{"compound": "LaZn5Ga2", "space_group": "Immm, orthorhombic", "method": "HSE", "density of states within about 0.4 eV of the Fermi energy [states/eV per atom]": 0.239}
{"compound": "Co2N", "space_group": "Pbcn, orthorhombic", "method": "v2-sregTM", "density of states within about 0.4 eV of the Fermi energy [states/eV per atom]": 0.965}
{"compound": "Ca3Zn", "space_group": "Cmcm, orthorhombic", "system": "neutral B interstitial (B_i), 24-atom supercell", "method": "AM05", "density of states within about 0.4 eV of the Fermi energy [states/eV per atom]": 1.013}
{"compound": "CaMg2Au2", "space_group": "P2/m, monoclinic", "system": "Pd substituting for Au (Pd_Au), 1/12 substitution", "method": "r2SCAN+rVV10", "density of states within about 0.4 eV of the Fermi energy [states/eV per atom]": 0.422}
{"compound": "TaNb2W4Mo", "space_group": "Pmmm", "method": "HSE", "density of states within about 0.4 eV of the Fermi energy [states/eV per atom]": 0.442}
{"compound": "CaYSn2", "space_group": "P4/mmm, tetragonal", "system": "La substituting for Y (La_Y), 10% La doping", "method": "GGA-PBEsol", "density of states within about 0.4 eV of the Fermi energy [states/eV per atom]": 0.606}
{"compound": "L21 MnPd2Sn", "system": "Ga substituting for Sn (Ga_Sn), 1/8 substitution", "method": "optPBE-vdW", "density of states within about 0.4 eV of the Fermi energy [states/eV per atom]": 0.499, "spin polarization around the Fermi energy [%]": -23.52, "total spin moment ms of the cell [μ_B]": 32.76, "largest local spin magnetic moment μ_spin [μ_B]": 3.892}
{"compound": "MgRh2Al", "space_group": "Fm-3m", "system": "neutral C interstitial, 32-atom cell", "method": "r²SCAN", "density of states within about 0.4 eV of the Fermi energy [states/eV per atom]": 0.263}
{"compound": "La3Ir2", "space_group": "R-3, rhombohedral", "system": "Gd substituting for La (Gd_La) (14-fold site), 1/18 substitution", "method": "GGA-PBEsol", "density of states within about 0.4 eV of the Fermi energy [states/eV per atom]": 0.802, "spin polarization around the Fermi energy [%]": -0.75, "total spin moment ms of the cell [μ_B]": 7.135, "largest local spin magnetic moment μ_spin [μ_B]": 6.995}
{"compound": "ZrSn3Te4S4", "space_group": "P2/m, monoclinic", "method": "r2SCAN+D3(BJ)", "density of states within about 0.4 eV of the Fermi energy [states/eV per atom]": 0.236}
{"compound": "NbW3Se6Te2", "space_group": "P3m1, trigonal", "method": "HSE", "density of states within about 0.4 eV of the Fermi energy [states/eV per atom]": 0.193}
{"compound": "NbRuPt2", "space_group": "P4/mmm, tetragonal", "system": "Cu substituting for Pt (Cu_Pt), 25% Cu doping", "method": "PBEsol+SOC", "density of states within about 0.4 eV of the Fermi energy [states/eV per atom]": 0.464}
{"compound": "Ti6PdBi", "space_group": "Pm-3, cubic", "method": "SCAN+rVV10", "density of states within about 0.4 eV of the Fermi energy [states/eV per atom]": 1.020}
{"compound": "WTiMo2S8", "space_group": "Imm2, orthorhombic", "system": "neutral Ti antisite on the Mo site (Ti_Mo), 24-atom supercell", "method": "HSEsol", "density of states within about 0.4 eV of the Fermi energy [states/eV per atom]": 0.347}
{"compound": "V3Cr", "space_group": "C2/m, monoclinic", "method": "LDA", "density of states within about 0.4 eV of the Fermi energy [states/eV per atom]": 1.217}
{"compound": "cubic inverse perovskite Ba3SnN", "system": "neutral Sn self-interstitial (Sn_i), 40-atom supercell", "method": "r²SCAN", "density of states within about 0.4 eV of the Fermi energy [states/eV per atom]": 0.805}
{"compound": "Sc2Ti2Ni7Pd5", "space_group": "I-42m", "method": "GGA-PBEsol", "density of states within about 0.4 eV of the Fermi energy [states/eV per atom]": 0.752, "excess enthalpy over a mechanical mixture of P4/mmm ScTiPd6 and P4/mmm ScTiNi6 [meV atom⁻¹]": 40.24}
{"compound": "La2Pd3AgP4", "space_group": "C222, orthorhombic", "method": "vdW-DF2", "density of states within about 0.4 eV of the Fermi energy [states/eV per atom]": 0.423}
{"compound": "Ta3Nb2N5", "space_group": "P-6m2, hexagonal", "system": "neutral N monovacancy (V_N) (next to 6 Nb), 40-atom supercell", "method": "HISS", "density of states within about 0.4 eV of the Fermi energy [states/eV per atom]": 0.133}
{"compound": "NbV2", "space_group": "Fd-3m, cubic", "method": "rev-vdW-DF2", "remark": "doubtful: the average over energy may be far from the value at the Fermi level itself, and can even change the other way", "density of states within about 0.4 eV of the Fermi energy [states/eV per atom]": 1.255}
{"compound": "Pt3Se4", "space_group": "R-3m, rhombohedral", "method": "GFN1-xTB (tight binding)", "density of states within about 0.4 eV of the Fermi energy [states/eV per atom]": 0.549}
{"compound": "La2PtCu3Al4", "space_group": "P-4m2", "system": "Tl substituting for Al (site 2 of 3), 1 in 16", "method": "LDA", "density of states within about 0.4 eV of the Fermi energy [states/eV per atom]": 0.663}
{"compound": "Ta12V", "space_group": "R-3m, rhombohedral", "system": "neutral vanadium monovacancy (v_V), 52-atom supercell", "method": "r2SCAN+D3(BJ)-ATM", "density of states within about 0.4 eV of the Fermi energy [states/eV per atom]": 0.862}
{"compound": "PtAg3", "space_group": "Pm-3m, cubic", "method": "optB86b-vdW", "density of states within about 0.4 eV of the Fermi energy [states/eV per atom]": 0.347}
{"compound": "Mg8LaSb6", "space_group": "R-3, rhombohedral", "method": "WC", "density of states within about 0.4 eV of the Fermi energy [states/eV per atom]": 0.206}
{"compound": "CaLaY2Ru", "space_group": "P4/mmm, tetragonal", "system": "neutral La monovacancy (V_La), 30-atom supercell", "method": "AM05", "density of states within about 0.4 eV of the Fermi energy [states/eV per atom]": 0.974}
{"compound": "ZnAl5S8", "space_group": "I-4m2, tetragonal", "system": "neutral Zn antisite on the S site (Zn_S) (next to 3 Al and 1 Zn), 28-atom supercell", "method": "r2SCAN+D4", "density of states within about 0.4 eV of the Fermi energy [states/eV per atom]": 0.171}
{"compound": "Nb2MoCu", "space_group": "P4/mmm", "system": "neutral Nb-on-Cu antisite, 32-atom cell", "method": "GGA-PBEsol", "density of states within about 0.4 eV of the Fermi energy [states/eV per atom]": 0.762}
{"compound": "AgCuIn4", "space_group": "Cccm", "system": "neutral In vacancy (site 1 of 2), 36-atom cell", "method": "r2SCAN+SOC", "remark": "doubtful", "density of states within about 0.4 eV of the Fermi energy [states/eV per atom]": 0.345}
{"compound": "WInO4", "space_group": "P2_1/c, monoclinic", "system": "F substituting for O (F_O) (2-fold site), 1/16 substitution", "method": "HSE", "density of states within about 0.4 eV of the Fermi energy [states/eV per atom]": 0.305}
{"compound": "ZrPdSn", "space_group": "P6_3/mmc, hexagonal", "system": "neutral Pd antisite on the Sn site (Pd_Sn), 36-atom supercell", "method": "HSE", "density of states within about 0.4 eV of the Fermi energy [states/eV per atom]": 0.406}
{"compound": "CsRbCd2Sb2", "space_group": "P4mm, tetragonal", "system": "Si substituting for Sb (Si_Sb) (site 1 of 2), 1/8 substitution", "method": "r²SCAN", "density of states within about 0.4 eV of the Fermi energy [states/eV per atom]": 0.250}